Cu2LaMg6 in #123, Ca on the Mg site (site 2 of 3), substitution level 1/24
functional: r2SCAN+SOC
remark: doubtful: it includes the strain energy of another functional's geometry
substitution energy: 0.29 eV

NbTaN in #8, S on the N site (site 2 of 2), 16.7% S-doped
functional: r2SCAN meta-GGA
lattice constant a: 5.381 Å
lattice constant b: 9.318 Å
lattice constant c: 5.048 Å
mean distance from the doped site to its 6 nearest neighbours: 2.342 Å
change in volume per atom: 4.971 %

Ni3Pd2PtFe4 in #99
functional: r2SCAN meta-GGA
lattice constant a: 2.648 Å
lattice constant c: 18.00 Å
density: 10.62 g/cm³
mean distance to the nearest neighbour: 2.542 Å
shortest distance between two atoms: 2.474 Å

1T-zirconium ditelluride in #164
functional: DFT-LDA
density of states within about 0.4 eV of the Fermi level: 0.332 states/eV per atom

L12 trinickel silicide(311) surface, film thickness 7.3 Å
functional: r2SCAN+rVV10
density of states within about 0.2 eV of the Fermi level: 0.888 states/eV per atom

CrW3B4(100) surface in #44, film thickness 7.7 Å
functional: v2-sregTM
density of states within about 0.2 eV of the Fermi level: 0.641 states/eV per atom

In8Pt6Si in #148
functional: HSE06 hybrid DFT
theoretical band gap: 0.00 eV

Bi2BaO6 in #70
functional: r2SCAN meta-GGA
hole mass (harmonic mean over directions): 1.991 m_e

hcp silver(10-11) surface, film thickness 8.8 Å
functional: GGA-PBEsol
theoretical band gap: 0.00 eV
lab value: bulk Ag (Fm-3m): band gap = 0 eV (a metal, no gap)

Cu2K3CsP2 in #6, neutral Cs-site vacancy, 32-atom host supercell
functional: r2SCAN meta-GGA
mean outward shift of the defect site's first shell of neighbours: -0.152 Å
largest shift of a host atom: 0.768 Å

Pb7S4Se3 in C2/m, Cl substituting for Se (site 2 of 2), 1 in 9
functional: r2SCAN meta-GGA
substitution energy: -0.20 eV

CuV3 in #223, Cr on the vanadium site, substitution level 1/24
functional: GGA-PBEsol
lattice constant a: 4.642 Å
mean distance from the doped site to its 14 nearest neighbours: 2.683 Å
change in volume per atom: -0.472 %

L12 FeNi3 in #221, Nb on the Fe site, substitution level 1/8
functional: HSE06 hybrid DFT
remark: doubtful: it includes the strain energy of another functional's geometry
substitution energy: 0.58 eV

Co7Ti4Ge6 in #229, neutral interstitial O atom, 34-atom host supercell
functional: MS1
remark: doubtful: the average over energy may be far from the value at the Fermi level itself, and can even change the other way
density of states within about 0.4 eV of the Fermi level: 0.711 states/eV per atom

Mo2NbVSe8 in Pmm2
functional: r2SCAN meta-GGA
theoretical band gap: 0.00 eV

FeCr3Nb2 in #166, Sc on the Nb site, substitution level 1/8
functional: GGA-PBEsol
density of states within about 0.4 eV of the Fermi level: 1.280 states/eV per atom
spin polarisation near the Fermi level: 4.58 %
net spin moment of the cell: 3.094 μB
largest spin moment on one atom: 0.894 μB

CdZn4S3Te2 in Imm2
functional: HISS+SOC
theoretical smallest direct gap: 1.928 eV

V3C(010) surface in #63, film thickness 12.6 Å
functional: HSE06 hybrid DFT
theoretical band gap: 0.00 eV

FeLiRb2F6 in #225, Sn on the Fe site, substitution level 1/4
functional: SCAN+rVV10
net spin moment of the cell: 14 μB
largest spin moment on one atom: 4.108 μB

Fe3Si4(010) surface in #12, film thickness 3.6 Å
functional: HSE06 hybrid DFT
density of states within about 0.2 eV of the Fermi level: 0.250 states/eV per atom
spin polarisation near the Fermi level: 38.48 %
largest spin moment on one atom: 2.940 μB

Ga2HgSe2(010) surface in #12, film thickness 7.5 Å
functional: HSE06 hybrid DFT
remark: doubtful: it includes the strain energy of another functional's geometry
surface energy: 0.47 J/m²

Co2Cu5 in C2/m
functional: r2SCAN meta-GGA
formation energy: 0.08 eV per atom

CdBaOS(11-20) surface in #186, film thickness 10.4 Å
functional: SevenNet-0 (machine-learned potential)
surface energy: 0.44 J/m²

Co3Fe2Ge in #164, Ni on the Fe site (site 2 of 3), substitution level 1/12
functional: GGA-PBEsol
lattice constant a: 3.968 Å
lattice constant c: 9.765 Å
mean distance from the doped site to its 8 nearest neighbours: 2.494 Å
change in volume per atom: -0.544 %